DFT results

compound	symmetry	case	experiment	functional	remark	result
Rh4CoAl5	P4/mmm, #123	(101) face, 11.6 Å slab	-	r2SCAN+rVV10	-	surface energy σ 3.12 J m-2
Sc2CuAgO4	P2/m, #10	-	-	HSE06	-	mixing enthalpy with respect to R-3m ScCuO2 and R-3m ScAgO2 15.42 meV per atom
Sr2Rh2GeSi	P4mm, #99	Si_i⁰ center, supercell of 24 atoms	-	HSE06	-	electronic DOS in a window of about ±0.4 eV centered on the Fermi energy 0.340 states/eV per atom
L12 MnNi3	Pm-3m, #221	-	ordered moment = 3.18 μB (Cu3Au type, ordered, for Mn, 298 K, neutron diffraction)	LDA	-	electronic DOS in a window of about ±0.4 eV centered on the Fermi energy 1.319 states/eV per atom; spin polarisation of the electronic states near the Fermi level 21.43 %; maximum site-projected spin moment 2.947 Bohr magnetons
MgTiAu4	Cmmm, #65	(010) face, 4.3 Å slab	-	MS-PBEl	doubtful: it includes the strain energy of another functional's geometry	surface energy σ 1.46 J m-2
KInW2O8	P-3m1	neutral K interstitial, 36-atom cell	-	r²SCAN	-	total spin moment per cell 1 Bohr magnetons; maximum site-projected spin moment 0.060 Bohr magnetons
Ca4NiO6	R-3c, #167	Sc_Ca center (8-fold site), Sc doping level: 12.5%	-	PBEsol	-	total spin moment per cell 1 Bohr magnetons; maximum site-projected spin moment 0.684 Bohr magnetons
Ag5Pd3	C2/m	-	-	r2SCAN+D3(BJ)-ATM	doubtful: it includes the strain energy of another functional's geometry	mixing energy relative to Ag and Pd in the P63/mmc structure -76.13 meV per atom
Zr6VGa2	-	(10-10) film, film thickness ~13 Å, plane indexed on the ordered lattice	-	PBEsol	-	calculated band gap 0.00 eV
Sn2Si5C6Ge	R3m	-	-	LDA	-	electronic DOS in a window of about ±0.4 eV centered on the Fermi energy 0.095 states/eV per atom
Sr2Pd3CuSb4	P-4m2, #115	Bi_Sb center (site 3 of 3), 1 in every 16 substituted	-	r²SCAN	-	a 4.644 Å; lattice parameter c 10.86 Å; average bond length at the dopant site (5 nearest neighbors) 2.812 Å; ΔV_atom/V_atom 0.614 %
CoNi2Ga3	P4/mmm, #123	-	-	r2SCAN+rVV10	-	electronic DOS in a window of about ±0.2 eV centered on the Fermi energy 0.477 states/eV per atom
ZrPtAl	P-62m, #189	-	-	rev-vdW-DF2	doubtful: the cells may differ in a second way, such as a distortion that only some of them made, so their differences needn't come from the stated change	electronic DOS in a window of about ±0.4 eV centered on the Fermi energy 0.617 states/eV per atom
ScAuAg	-	(100) film, about 9 Å thick, with zinc in place of the outermost silver	-	HSE06	-	electronic DOS in a window of about ±0.2 eV centered on the Fermi energy 0.315 states/eV per atom
Sr3Pt4Zn4	I-43m	-	-	PBEsol	-	incompressibility 79 GPa
AgZnGa	P3m1	(11-20) surface, 7.3 Å film	-	r2SCAN+D3(BJ)-ATM	-	workfunction 4.00 eV